Simulation summary

- AsFeNi2O6 [R3]: PBE energy of formation -0.94 eV/atom
- ScAlN2 [P4/mmm]: PBE shear modulus (Hill average) 166.2 GPa, Young's modulus (Hill average) 395.8 GPa, elastic constant C11 462.1 GPa, elastic constant C12 50.82 GPa, elastic constant C13 130.7 GPa